Q: What does DFT (r2SCAN) give for YbGa4 (space group C2/m, #12)?
A: The one-dimensional rms displacement of Yb atoms at 298 K is 0.132 Å and the one-dimensional rms displacement of Ga atoms at 298 K is 0.118 Å.

Task: estimate the DFT (r2SCAN) result for Al2TeO6 (space group P42/mnm, #136).
Answer: one-dimensional rms displacement of Al atoms at 298 K 0.055 Å, one-dimensional rms displacement of Te atoms at 298 K 0.043 Å and one-dimensional rms displacement of O atoms at 298 K 0.062 Å

Q: What does DFT (r2SCAN) give for Be2PN3 (space group Cmc21, #36)?
A: The one-dimensional rms displacement of Be atoms at 298 K is 0.065 Å, the one-dimensional rms displacement of P atoms at 298 K is 0.044 Å and the one-dimensional rms displacement of N atoms at 298 K is 0.053 Å.

Task: estimate the DFT (r2SCAN) result for Ba2SrSi6O12N2 (space group P-3).
Answer: one-dimensional rms displacement of Ba atoms at 298 K 0.094 Å, one-dimensional rms displacement of Sr atoms at 298 K 0.093 Å, one-dimensional rms displacement of Si atoms at 298 K 0.068 Å, one-dimensional rms displacement of O atoms at 298 K 0.090 Å and one-dimensional rms displacement of N atoms at 298 K 0.081 Å

Task: estimate the DFT (r2SCAN) result for Ba4B2ON4 (space group Cmce, #64).
Answer: one-dimensional rms displacement of Ba atoms at 298 K 0.107 Å, one-dimensional rms displacement of B atoms at 298 K 0.104 Å, one-dimensional rms displacement of O atoms at 298 K 0.112 Å and one-dimensional rms displacement of N atoms at 298 K 0.136 Å

Task: estimate the DFT (r2SCAN) result for Cu2HgSiSe4 (space group Pmn21).
Answer: one-dimensional rms displacement of Cu atoms at 298 K 0.136 Å, one-dimensional rms displacement of Hg atoms at 298 K 0.155 Å, one-dimensional rms displacement of Si atoms at 298 K 0.095 Å and one-dimensional rms displacement of Se atoms at 298 K 0.105 Å

Q: What does r²SCAN+rVV10 give for CaYAgTe2Se (space group Cmcm, #63)?
A: The one-dimensional rms displacement of Ag atoms at 298 K is 0.127 Å, the one-dimensional rms displacement of Ca atoms at 298 K is 0.136 Å, the one-dimensional rms displacement of Y atoms at 298 K is 0.098 Å, the one-dimensional rms displacement of Te atoms at 298 K is 0.101 Å and the one-dimensional rms displacement of Se atoms at 298 K is 0.101 Å.

Q: What does r²SCAN+U give for V3O5F (space group Pmn21, #31)?
A: The one-dimensional rms displacement of V atoms at 298 K is 0.063 Å, the one-dimensional rms displacement of O atoms at 298 K is 0.075 Å and the one-dimensional rms displacement of F atoms at 298 K is 0.083 Å.

Task: estimate the DFT (r2SCAN) result for Li5TaO5 (space group C2/c).
Answer: one-dimensional rms displacement of Li atoms at 298 K 0.111 Å, one-dimensional rms displacement of Ta atoms at 298 K 0.065 Å and one-dimensional rms displacement of O atoms at 298 K 0.093 Å

Q: What does r²SCAN+rVV10 give for Ca2BiF (space group P21/c)?
A: The one-dimensional rms displacement of Ca atoms at 298 K is 0.120 Å, the one-dimensional rms displacement of Bi atoms at 298 K is 0.105 Å and the one-dimensional rms displacement of F atoms at 298 K is 0.103 Å.

Q: What does DFT (r2SCAN) give for NiGaV3Se8 (space group R3m, #160)?
A: The one-dimensional rms displacement of Ni atoms at 298 K is 0.097 Å, the one-dimensional rms displacement of Ga atoms at 298 K is 0.087 Å, the one-dimensional rms displacement of V atoms at 298 K is 0.092 Å and the one-dimensional rms displacement of Se atoms at 298 K is 0.091 Å.

Q: What does r²SCAN+rVV10 give for beta-CsBiS2 (space group P21/c)?
A: The one-dimensional rms displacement of Cs atoms at 298 K is 0.173 Å, the one-dimensional rms displacement of Bi atoms at 298 K is 0.144 Å and the one-dimensional rms displacement of S atoms at 298 K is 0.173 Å.

Task: estimate the r²SCAN+U result for Ba2Fe2O5 (space group Imma, #74).
Answer: one-dimensional rms displacement of Ba atoms at 298 K 0.080 Å, one-dimensional rms displacement of Fe atoms at 298 K 0.077 Å and one-dimensional rms displacement of O atoms at 298 K 0.096 Å

Task: estimate the DFT (r2SCAN) result for C54 TiSi2 (space group Fddd).
Answer: one-dimensional rms displacement of Ti atoms at 298 K 0.055 Å and one-dimensional rms displacement of Si atoms at 298 K 0.070 Å

Task: estimate the DFT (r2SCAN) result for AgAu2O4 (space group I41/a, #88).
Answer: one-dimensional rms displacement of Ag atoms at 298 K 0.092 Å, one-dimensional rms displacement of Au atoms at 298 K 0.065 Å and one-dimensional rms displacement of O atoms at 298 K 0.085 Å

Task: estimate the DFT (r2SCAN) result for B19 MoPt.
Answer: one-dimensional rms displacement of Mo atoms at 298 K 0.052 Å and one-dimensional rms displacement of Pt atoms at 298 K 0.052 Å

Task: estimate the DFT (r2SCAN) result for Y2MoO6 (space group C2/c, #15).
Answer: one-dimensional rms displacement of Y atoms at 298 K 0.070 Å, one-dimensional rms displacement of Mo atoms at 298 K 0.066 Å and one-dimensional rms displacement of O atoms at 298 K 0.086 Å

Q: What does r²SCAN+rVV10 give for CsKNaSb (space group P-3m1, #164)?
A: The one-dimensional rms displacement of Cs atoms at 298 K is 0.170 Å, the one-dimensional rms displacement of K atoms at 298 K is 0.173 Å, the one-dimensional rms displacement of Na atoms at 298 K is 0.178 Å and the one-dimensional rms displacement of Sb atoms at 298 K is 0.137 Å.

Q: What does DFT (r2SCAN) give for NaBa3BiO6 (space group R-3c, #167)?
A: The one-dimensional rms displacement of Na atoms at 298 K is 0.112 Å, the one-dimensional rms displacement of Ba atoms at 298 K is 0.085 Å, the one-dimensional rms displacement of Bi atoms at 298 K is 0.065 Å and the one-dimensional rms displacement of O atoms at 298 K is 0.100 Å.

Task: estimate the DFT (r2SCAN) result for YBi2InO6 (space group P21/c, #14).
Answer: one-dimensional rms displacement of Y atoms at 298 K 0.072 Å, one-dimensional rms displacement of Bi atoms at 298 K 0.081 Å, one-dimensional rms displacement of In atoms at 298 K 0.067 Å and one-dimensional rms displacement of O atoms at 298 K 0.095 Å

Q: What does r²SCAN+U give for FeIn2PuO8 (space group Cmmm, #65)?
A: The one-dimensional rms displacement of Fe atoms at 298 K is 0.095 Å, the one-dimensional rms displacement of In atoms at 298 K is 0.068 Å, the one-dimensional rms displacement of Pu atoms at 298 K is 0.056 Å and the one-dimensional rms displacement of O atoms at 298 K is 0.089 Å.

Q: What does DFT (r2SCAN) give for CsCl-type MgRh?
A: The one-dimensional rms displacement of Mg atoms at 298 K is 0.084 Å and the one-dimensional rms displacement of Rh atoms at 298 K is 0.081 Å.

Task: estimate the r²SCAN+rVV10 result for CuBr2 (space group C2/m, #12).
Answer: one-dimensional rms displacement of Cu atoms at 298 K 0.156 Å and one-dimensional rms displacement of Br atoms at 298 K 0.144 Å

Task: estimate the DFT (r2SCAN) result for ZnP2 (space group Pna21, #33).
Answer: one-dimensional rms displacement of Zn atoms at 298 K 0.091 Å and one-dimensional rms displacement of P atoms at 298 K 0.079 Å

Task: estimate the r²SCAN+U result for Mg2FeNbO6 (space group R3).
Answer: one-dimensional rms displacement of Mg atoms at 298 K 0.073 Å, one-dimensional rms displacement of Fe atoms at 298 K 0.065 Å, one-dimensional rms displacement of Nb atoms at 298 K 0.058 Å and one-dimensional rms displacement of O atoms at 298 K 0.073 Å

Q: What does DFT (r2SCAN) give for Li5NbO5 (space group C2/c, #15)?
A: The one-dimensional rms displacement of Li atoms at 298 K is 0.111 Å, the one-dimensional rms displacement of Nb atoms at 298 K is 0.066 Å and the one-dimensional rms displacement of O atoms at 298 K is 0.092 Å.

Q: What does DFT (r2SCAN) give for YAM (Y4Al2O9)?
A: The one-dimensional rms displacement of Y atoms at 298 K is 0.069 Å, the one-dimensional rms displacement of Al atoms at 298 K is 0.064 Å and the one-dimensional rms displacement of O atoms at 298 K is 0.086 Å.

Task: estimate the DFT (r2SCAN) result for Ba3InRuIrO9 (space group P63mc, #186).
Answer: one-dimensional rms displacement of Ba atoms at 298 K 0.086 Å, one-dimensional rms displacement of In atoms at 298 K 0.059 Å, one-dimensional rms displacement of Ru atoms at 298 K 0.058 Å, one-dimensional rms displacement of Ir atoms at 298 K 0.057 Å and one-dimensional rms displacement of O atoms at 298 K 0.102 Å

Task: estimate the DFT (r2SCAN) result for Rh2O3 (space group Pbcn).
Answer: one-dimensional rms displacement of Rh atoms at 298 K 0.046 Å and one-dimensional rms displacement of O atoms at 298 K 0.059 Å

Task: estimate the DFT (r2SCAN) result for Mg3MoN4 (space group C2/m, #12).
Answer: one-dimensional rms displacement of Mg atoms at 298 K 0.075 Å, one-dimensional rms displacement of Mo atoms at 298 K 0.057 Å and one-dimensional rms displacement of N atoms at 298 K 0.073 Å

Q: What does r²SCAN+rVV10 give for RbAuI3 (space group C2/m, #12)?
A: The one-dimensional rms displacement of Rb atoms at 298 K is 0.235 Å, the one-dimensional rms displacement of Au atoms at 298 K is 0.158 Å and the one-dimensional rms displacement of I atoms at 298 K is 0.194 Å.

Task: estimate the DFT (r2SCAN) result for VBe12 (space group I4/mmm, #139).
Answer: one-dimensional rms displacement of V atoms at 298 K 0.055 Å and one-dimensional rms displacement of Be atoms at 298 K 0.074 Å